DFT results

Task: estimate the r2SCAN result for CuHgInTe3 (Cm).
Answer: formation energy from the elements -0.31 eV/atom

Q: What does HSE06 give for Ag2MgSiTeS3 (Cm)?
A: The calculated energy gap is 1.89 eV.

Task: estimate the r2SCAN result for Fe5(PO4)4 (P-1).
Answer: largest atom-resolved magnetic moment 3.65 μ_B, magnetisation μ0M 0.00 T and magnetic energy difference ΔE = E_other − EFM (lowest-energy other order) -11 meV per magnetic atom

Q: What does rev-vdW-DF2 give for TiSe3 (P21/m)?
A: The net magnetic moment μ is 0.00 μ_B/atom.

Task: estimate the DD-r2SCANH with spin-orbit coupling result for In6WO12 (R-3).
Answer: calculated energy gap 4.50 eV

Task: estimate the r2SCAN result for Ca5Sb3 (P63/mcm).
Answer: modulus of rigidity 27 GPa and Young's modulus (Y) 66 GPa

Q: What does isotropic Eliashberg theory in r2SCAN give for Tb2Pt3Al5 (Cmc21)?
A: The r2SCAN superconducting transition temperature from isotropic Eliashberg theory is 1.0 K.

Q: What does r2SCAN give for B1 LaSe(1 0 0) surface?
A: The WF is 2.36 eV.

Task: estimate the r2SCAN result for Rh3Cu(10-14) surface (R-3m).
Answer: WF 5.06 eV

Q: What does r2SCAN give for Heusler Cu2MnSn(1 0 0) surface?
A: The WF is 4.31 eV.

Q: What does r2SCAN give for Hf2NbGe2 (P4/mbm)?
A: The ωp,mid/ωp,max (principal values) is 1, the total solar absorptance of a smooth, flat surface is 48 %, the luminous transmittance in daylight (10 nm film) is 29 %, the −ε′/ε″ (633 nm) is 0.00, the reflectance at 633 nm is 46 % and the ΔR between polarizations at 633 nm is 11 points.

Task: estimate the r2SCAN result for Ag3AsS4 (Pmn21).
Answer: formation energy from the elements -0.15 eV/atom